First-principles data

Formula; Space group; Method; Remark; Formation energy [eV per atom]
monoclinic ordered MoS1.75Se0.25; Cm; WC; doubtful: it includes the strain energy of another functional's geometry; -0.94